Compound; Symmetry; System; Functional; Remark; Result
triclinic SnSi6CGe6; P1; -; HSE06 hybrid DFT; -; density of electronic states g(E) within roughly 0.4 eV on either side of the Fermi level 0.052 states/eV per atom
B1 InP; -; Mg atom occupying an In lattice site (Mg_In), 1 in every 16 substituted; HSE06 hybrid DFT; -; density of electronic states g(E) within roughly 0.4 eV on either side of the Fermi level 0.430 states/eV per atom
tetragonal ScTi2Ir9; P4/mmm; Ag atom occupying an Ir lattice site (Ag_Ir) (site 1 of 4), 5.56% Ag-doped; DFT (PBEsol); -; density of electronic states g(E) within roughly 0.4 eV on either side of the Fermi level 0.799 states/eV per atom
D019 Co3Pt; -; neutral vacancy on the Pt sublattice (V_Pt), 24-site supercell; DFT (PBEsol); -; "density of electronic states g(E) within roughly 0.4 eV on either side of the Fermi level 0.939 states/eV per atom; spin polarisation of the electronic states near the Fermi level -58.45 %; net spin magnetisation per cell 33.41 μ_B; maximum atom-resolved spin moment 1.842 μ_B"
monoclinic Ca2NiSn2; C2/m; neutral Ni antisite on the Sn site (Ni_Sn) (9-fold site), 30-site supercell; optB86b-vdW; -; density of electronic states g(E) within roughly 0.4 eV on either side of the Fermi level 0.586 states/eV per atom
tetragonal Hf6TiN7; I4/mmm; C atom occupying a N lattice site (C_N) (site 3 of 4), 14.3% C-doped; r²SCAN+SOC; -; density of electronic states g(E) within roughly 0.4 eV on either side of the Fermi level 0.312 states/eV per atom
tetragonal CaMgLa2; P4mm; -; MS0; -; density of electronic states g(E) within roughly 0.4 eV on either side of the Fermi level 1.139 states/eV per atom
Sc2IrAg; P4/mmm; In substituting for Ir, 1 in 8; HISS; -; density of electronic states g(E) within roughly 0.4 eV on either side of the Fermi level 0.429 states/eV per atom
Ta2Nb9; C2/m; -; HSE06 hybrid DFT; -; density of electronic states g(E) within roughly 0.4 eV on either side of the Fermi level 1.187 states/eV per atom
monoclinic TaW4Mo; P2_1/m; neutral W antisite on the Ta site (W_Ta), 24-site supercell; r2SCAN meta-GGA; -; density of electronic states g(E) within roughly 0.4 eV on either side of the Fermi level 0.388 states/eV per atom
monoclinic Fe2PtPd; P2/m; -; HSE12s; -; "density of electronic states g(E) within roughly 0.4 eV on either side of the Fermi level 0.313 states/eV per atom; spin polarisation of the electronic states near the Fermi level -42.48 %; maximum atom-resolved spin moment 3.533 μ_B"
W4Mo4CoNi; P1; -; BEEF-vdW; -; "density of electronic states g(E) within roughly 0.4 eV on either side of the Fermi level 0.987 states/eV per atom; spin polarisation of the electronic states near the Fermi level -3.00 %; maximum atom-resolved spin moment 1.398 μ_B"
tetragonal Mg2Y3Ag; P4/mmm; -; DFT (PBEsol); -; density of electronic states g(E) within roughly 0.4 eV on either side of the Fermi level 1.002 states/eV per atom
tetragonal ZrMnGa5; P4/mmm; Pb atom occupying a Ga lattice site (Pb_Ga) (12-fold site), 1 in every 20 substituted; HSEsol; -; "density of electronic states g(E) within roughly 0.4 eV on either side of the Fermi level 0.352 states/eV per atom; spin polarisation of the electronic states near the Fermi level -8.08 %; maximum atom-resolved spin moment 3.154 μ_B"
monoclinic W4ReS9Te; Cm; -; rVV10; -; "density of electronic states g(E) within roughly 0.4 eV on either side of the Fermi level 0.349 states/eV per atom; spin polarisation of the electronic states near the Fermi level 9.30 %; maximum atom-resolved spin moment 0.472 μ_B"
cubic NbO; Pm-3m; H atom occupying an O lattice site (H_O), 1 in every 12 substituted; DFT (PBEsol); -; density of electronic states g(E) within roughly 0.4 eV on either side of the Fermi level 0.388 states/eV per atom
orthorhombic Hf6Zn5CoN2; Ima2; pair in the middle configuration; DFT (PBEsol); doubtful: the average over energy may be far from the value at the Fermi level itself, and can even change the other way; density of electronic states g(E) within roughly 0.4 eV on either side of the Fermi level 0.581 states/eV per atom
AlB2-type YSi2; -; As atom occupying a Si lattice site (As_Si), 1 in every 24 substituted; HSE06 hybrid DFT; -; density of electronic states g(E) within roughly 0.4 eV on either side of the Fermi level 0.426 states/eV per atom
tetragonal CaRh2P2; I4/mmm; As atom occupying a P lattice site (As_P), 10% As-doped; r2SCAN meta-GGA; -; density of electronic states g(E) within roughly 0.4 eV on either side of the Fermi level 0.519 states/eV per atom
hexagonal Zr3AlN2; P6_3/mmc; -; HSE06 hybrid DFT; -; density of electronic states g(E) within roughly 0.4 eV on either side of the Fermi level 0.340 states/eV per atom
orthorhombic Ba3AuGa; Fmmm; -; HSE06 hybrid DFT; -; density of electronic states g(E) within roughly 0.4 eV on either side of the Fermi level 0.678 states/eV per atom
IrGe2; C2/m; neutral Ge vacancy (4-fold site), 36-atom cell; DFT (PBEsol); -; density of electronic states g(E) within roughly 0.4 eV on either side of the Fermi level 0.415 states/eV per atom
hexagonal ScTe; P6_3/mmc; Cl atom occupying a Te lattice site (Cl_Te) (site 2 of 2), 1 in every 16 substituted; DFT (PBEsol); -; density of electronic states g(E) within roughly 0.4 eV on either side of the Fermi level 0.708 states/eV per atom
Zr3NbO; R-3m; -; r2SCAN meta-GGA; -; density of electronic states g(E) within roughly 0.4 eV on either side of the Fermi level 0.738 states/eV per atom
hexagonal BaSrPt8B2; P6/mmm; neutral vacancy on the Pt sublattice (V_Pt) (13-fold site), 36-site supercell; DFT (PBEsol); -; density of electronic states g(E) within roughly 0.4 eV on either side of the Fermi level 0.500 states/eV per atom
hexagonal In; P6_3/m; -; r2SCAN meta-GGA; -; density of electronic states g(E) within roughly 0.4 eV on either side of the Fermi level 0.456 states/eV per atom
Pt9Ag2Au4; P-1; -; DFT (PBEsol); -; "density of electronic states g(E) within roughly 0.4 eV on either side of the Fermi level 0.910 states/eV per atom; ΔE_mix vs. R-3m Pt3Au2 and R-3m Pt3Ag2 -9.640 meV per atom"
trigonal Nb3Si5C8; P3m1; N atom occupying a C lattice site (N_C) (site 4 of 8), 4.17% N-doped; DFT (PBEsol); -; density of electronic states g(E) within roughly 0.4 eV on either side of the Fermi level 0.392 states/eV per atom
tetragonal Fe5Ga2Al; I4/mmm; Sn atom occupying a Ga lattice site (Sn_Ga), 25% Sn-doped; DFT (PBEsol); -; "density of electronic states g(E) within roughly 0.4 eV on either side of the Fermi level 1.145 states/eV per atom; spin polarisation of the electronic states near the Fermi level -28.87 %; net spin magnetisation per cell 13.7 μ_B; maximum atom-resolved spin moment 2.492 μ_B"
tetragonal MoCoNi2Si5; I-4m2; -; r2SCAN meta-GGA; -; density of electronic states g(E) within roughly 0.4 eV on either side of the Fermi level 0.402 states/eV per atom
A15 Mo3Si; Pm-3n; Au atom occupying a Si lattice site (Au_Si), 1 in every 8 substituted; HSE06 hybrid DFT; -; density of electronic states g(E) within roughly 0.4 eV on either side of the Fermi level 0.400 states/eV per atom
Ba2LaZrO6; C2/m; neutral Zr-on-Ba antisite, 30-atom cell; r2SCAN meta-GGA; -; density of electronic states g(E) within roughly 0.4 eV on either side of the Fermi level 0.648 states/eV per atom